Computed values

the reaction SiCl2* → SiCl* + Cl* on Co/Si-terminated CoSi(100) precovered with 10.2 O per nm², 1.17 nm² cell
functional: r2SCAN+rVV10//rev-vdW-DF2
remark: not checked against measurements; the surface itself rearranges; the energy of spin polarization is rev-vdW-DF2's; the layer rearranges into a lower form than its reference; an adsorbed state may be short-lived; may include a further rebuilding of the surface; the slab's lower magnetic state isn't used
reaction energy (each species adsorbed separately): -0.08 eV

polar orthorhombic (Pca21) Hf0.5Zr0.5O2, (101) film at -3% biaxial strain, one quasi-random Hf16Zr16O64 cell, uniform polarization reversal with the polar and spacer layers swapping roles
functional: r2SCAN+rVV10
remark: not checked against measurements
spontaneous polarization (half the charge switched along c): 60.1 μC/cm²
spontaneous polarization (normal to the film): 44.5 μC/cm²

surface reaction CH<sub>3</sub>CH<sub>2</sub>I_ads → CH<sub>2</sub>CH<sub>2</sub>I_ads + H_ads on Ru(0001) with 2.0 × 10¹⁴ cm⁻² of preadsorbed CH<sub>2</sub>CHCHCH<sub>2</sub>, lateral cell area: 1.02 nm²
functional: rev-vdW-DF2
remark: the saddle is mainly another motion than the bond's breaking; further bonds break past the saddle
C-H distance in the transition state (breaking bond): 1.15 Å
magnitude of the transition state's imaginary frequency (rigid slab): 61 cm-1
net Bader charge on the adsorbate in the transition state: -0.13 e
zero-point correction to the forward barrier: -0.07 eV

half-monolayer (2×1) phase of O in triply coordinated sites on Mo(110), C atom (bonded to 3 H and C; C-C 1.51 Å) of intact adsorbed Hf(NEtMe)4, areal coverage of 0.55 per square nanometer
functional: PBEsol ΔSCF on r2SCAN+rVV10 geometries
remark: its lab check passed, but had no case like this; at best metastable, as a reacted form is lower
core-level C 1s binding energy (from the Fermi level, calibrated to one measured line): 284.15 eV

gaseous OsI4, name: osmium tetraiodide
functional: binary-encounter-Bethe (BEB) theory on G0W0 levels//ωB97X-D3(BJ)
remark: not checked against measurements
total electron-impact ionization cross section at 70 eV: 28.5 Å²
total electron-impact ionization cross section at 100 eV: 26.2 Å²
total electron-impact ionization cross section at 200 eV: 19.2 Å²
total electron-impact ionization cross section at 500 eV: 10.6 Å²
total electron-impact ionization cross section at 1000 eV: 6.27 Å²

aqueous-phase scission of the indium–nitrogen bond in In(OH)<sub>2</sub>(H<sub>2</sub>O)-NH<sub>2</sub> (a molecular model for InN) by H<sub>3</sub>PO<sub>4</sub>, extra explicit waters: 3, etchant: 1 M, path: new group binds to the metal first
functional: PBE0-D3(BJ)/SMD//B3LYP-D4
remark: this method missed its lab check; the change with temperature is unreliable; the metal has fewer neighbors than in many solids, so may react far more easily than its film; the metal may hold too few waters; ωB97M-V's barriers on metals are below measured ones
log10 of the Eyring rate per bond in s⁻¹ (160 °C, 1 mol/L of etchant): 6.0

AlCu<sub>3</sub> [Pmmn, orthorhombic], free-standing wire, 0.49 nm across and running along [001],, a shorter than b, 7 atoms per repeat, as Al<sub>2</sub>Cu<sub>5</sub>
functional: DFT (r2SCAN)
share of the bulk's bonds lost in the ideal cut (bonds of up to 3.08 Å): 50 %
share of undercoordinated atoms in the ideal cut: 100 %

non-crystalline ZrO<sub>2</sub> layer over a non-crystalline Al<sub>2</sub>O<sub>3</sub> underlayer, O atom (bonded to 3 Zr at 2.03 to 2.35 Å; 3.6 Å from the defect's centre; 1.7 Å into the amorphous ZrO2 from the interface) at interstitial H (charge -1; 4.0 Å into the amorphous ZrO2 from the interface) in a stack
functional: r2SCAN ΔSCF on HSE06 geometries
remark: atoms' shifts narrowly missed their lab check; one small model of the interface; includes a wider rearrangement of the stack
core-level O 1s binding-energy shift (relative to the same atom without the defect): -0.13 eV

amorphous oxide with a metal composition of In:Ga:Zn = 2:1:2, Zn atom (bonded to 4 O; 2.87 Å from the defect) at interstitial H (charge -1; as H on metal; nearest metals In at 1.8 Å, In at 2.2 Å, Ga at 2.7 Å, Zn at 2.8 Å and Ga at 2.9 Å)
functional: HSE06 on r2SCAN geometries
remark: such values missed their lab check; a learned potential made the glass; usually not the lowest form at this charge
quadrupole coupling C_Q of ⁶⁷Zn: 15.7 MHz

elementary step CH_ads → C<sub>ads</sub> + H_ads at the Al-terminated Ni<sub>2</sub>Al<sub>3</sub>(10-11) surface
functional: harmonic transition-state theory on RPBE//rev-vdW-DF2
log10 of the forward rate constant in s⁻¹ (200 °C): -7.1
log10 of the forward rate constant in s⁻¹ (300 °C): -3.5
log10 of the forward rate constant in s⁻¹ (400 °C): -1.0
log10 of the backward rate constant in s⁻¹ (300 °C, per site at unit coverages): 0.9

m-ZrO<sub>2</sub>, W<sub>Zr</sub>, optimal growth conditions for doping, W at 0 eV and Zr at -4.94 eV on a chemical-potential scale where the pure elements are 0
functional: r2SCAN with HSE06 band edges
remark: not checked against measurements
formation energy with Fermi level at valence band top (charge -3): 15.83 eV

bare InAs(110), surface As atom (bonded to 3 In, and to Mo of the adsorbate; 0.4 Å below the adsorbate-free surface's top heavy atom) beside the adsorbed product of the step MoO2Cl2 → MoO2Cl* + Cl*, coverage 0.64 per nm²
functional: PBEsol ΔSCF on r2SCAN+rVV10 geometries
remark: its lab check passed, but had no case like this; the product may have lower forms
core-level As 3d5/2 binding-energy shift (relative to the substrate's own line): 0.48 eV